DFT results

With HSE06+D3(BJ), we obtain for Cd_Te in h-gallium telluride (1-in-16 replacement) (remark: doubtful: it includes the strain energy of another functional's geometry) a ΔE_sub of 2.77 eV.

Calculations on Nb5Pt4Cu (space group P4/mmm) with PBEsol yield a bulk elastic modulus of 238 GPa.

With HISS, we obtain for neutral V_Lu in LuBiO4 (space group C2/c) (periodic cell with 24 atoms) a calculated maximum bandgap in the neighbourhood of the Fermi energy of 1.990 eV, a calculated E_LUMO − E_HOMO of 1.990 eV, a net spin magnetic moment per cell of 3 μB and a largest atomic spin magnetic moment of 0.884 μB.

With r2SCAN, we obtain for neutral H_i in CaTaPd6 (space group P4/mmm) (periodic cell with 32 atoms) (remark: doubtful) a density of electronic states g(E) within roughly 0.4 eV on either side of the Fermi level of 0.189 states/eV per atom.

With MACE-MPA-0 (machine-learned potential), we obtain for ZrAuCu (space group P-6m2) (remark: without LO-TO splitting) a top zone-centre optical mode of 204 cm⁻¹.

With GAM, we obtain for the (0001) Bi3Se3O surface (space group P63/m) (t_film = 9.0 Å) a density of electronic states g(E) within roughly 0.2 eV on either side of the Fermi level of 0.286 states/eV per atom.

With PBEsol, we obtain for the (001) CaNiSi2 surface (space group Cmcm) (t_film = 3.9 Å) a calculated bandgap energy of 0.00 eV.

With PET-MAD-S 1.6 (machine-learned potential), we obtain for Sc4SnGeN (space group Cmcm) an atomic volume of 19.3 Å³ per atom.

Calculations on Ag_V in CaV2O5 (space group P21/m) (1-in-8 replacement) with PBEsol yield a net spin magnetic moment per cell of 2 μB and a largest atomic spin magnetic moment of 0.647 μB.

With HSE06, we obtain for Cs2KInBr4 (space group P2/m) a calculated maximum bandgap in the neighbourhood of the Fermi energy of 3.667 eV and a calculated E_LUMO − E_HOMO of 3.667 eV.

Calculations on the (010) surface of Ca2GaSi (space group Amm2) (13.2 Å film) with WC (remark: doubtful: it includes the strain energy of another functional's geometry) yield an E_surf of 1.04 J/m2.

Calculations on MgNi2Cu3 (space group R-3m) with r2SCAN+rVV10 yield a density of electronic states g(E) within roughly 0.4 eV on either side of the Fermi level of 0.610 states/eV per atom.

With PBEsol, we obtain for Sc9Al3O2 (space group P-3m1) a bulk elastic modulus of 92 GPa.

Calculations on Ta3W4Mo (space group P4/mmm) with r2SCAN yield a ΔHf of -0.10 eV per atom.

With r2SCAN, we obtain for Mg4SnSiO8 (space group P3m1) a calculated maximum bandgap in the neighbourhood of the Fermi energy of 3.712 eV and a calculated E_LUMO − E_HOMO of 3.712 eV.

With HSE06, we obtain for neutral Pt_Sn in Pt7Sn (space group Fm-3m) (Pt-rich case, periodic cell with 32 atoms) (remark: doubtful: it includes the strain energy of another functional's geometry) a defect formation energy of 0.22 eV.

With r2SCAN+SOC, we obtain for Ga_Al (site 1 of 3) in Y2IrPt3Al4 (space group P-4m2) (1-in-16 replacement) (remark: doubtful: it includes the strain energy of another functional's geometry) a ΔE_sub of 0.43 eV.

With PBEsol, we obtain for Pd3PtO2Cl4 (space group C2/m) an electron effective mass of 1.22 m0.

Calculations on Pb_In (4-fold site) in CaIn5O8 (space group F-43m) (1-in-20 replacement) with HSEsol yield a density of electronic states g(E) within roughly 0.4 eV on either side of the Fermi level of 0.070 states/eV per atom.

With PBEsol, we obtain for Ag2In2STeSe2 (space group C2) a ΔHf of -0.34 eV per atom.

Calculations on the (100) tetragonal Heusler FeRh2Sn surface (t_film = 8.2 Å) with PBEsol yield a calculated bandgap energy of 0.00 eV.

With PET-OMAD-S (machine-learned potential), we obtain for the (110) Ge5Si surface (space group C2/m) (7.6 Å film with H-terminated surfaces) a surface energy referenced to the bulk and molecular H2 of 0.361 J/m2.

With vdW-DF2, we obtain for Mg3Sc2Au2Zn (space group P-4m2) a density of electronic states g(E) within roughly 0.4 eV on either side of the Fermi level of 0.524 states/eV per atom.

With PBEsol, we obtain for the (110) Sc3Pd2 surface (space group P4/mmm) (t_film = 4.6 Å) an E_surf of 1.23 J/m2.

With HSE12, we obtain for the (010) NaHgSe surface (space group C2/m) (t_film = 8.0 Å) a calculated Eg (direct) of 2.909 eV.

With r2SCAN, we obtain for Pd_Rh in Rh2CuSi (space group Fm-3m) (1-in-16 replacement) a density of electronic states g(E) within roughly 0.4 eV on either side of the Fermi level of 0.364 states/eV per atom.

Calculations on the (11-20) surface of In4GaTe3Se2 (space group R-3m) (6.3 Å film) with PBEsol (remark: doubtful: the cell's symmetry or starting geometry may have kept it from a lower structure) yield an E_surf of 0.37 J/m2.

Calculations on neutral N_i in Hf6O (space group P-31m) (periodic cell with 28 atoms) with r2SCAN+D3(BJ)-ATM yield a density of electronic states g(E) within roughly 0.4 eV on either side of the Fermi level of 0.532 states/eV per atom.

Calculations on Au5Sb3 (space group Pmm2) with vdW-DF3-opt2 (remark: doubtful) yield a density of electronic states g(E) within roughly 0.4 eV on either side of the Fermi level of 0.344 states/eV per atom.

Calculations on a sheet of Mo2SeTe3 (space group Cm) (2 layers) with HSE06 yield a calculated bandgap energy of 1.29 eV.

With HSE06+D3, we obtain for OsHBr6 (space group C2/m) a largest atomic spin magnetic moment of 2.018 μB.

With r2SCAN, we obtain for a (110) film of ZrRhCuIn (ca. 9 Å thick, outermost copper exchanged for cobalt) an E_vac − EF of 4.03 eV.